At the r²SCAN with independent particles and HSE06's gap level, SnIn2ZnO6 (Ibca) (gap: HSE06, wavelength: 589, thickness: 500) shows a spread in the absorption edge across light polarizations of 0.05 eV, an α(589 nm) of 0.00 per μm, a theoretical maximum solar cell efficiency for a film 500 nm thick of 1.3 % and an electronic contribution to the relative permittivity at the independent-particle level of 3.86.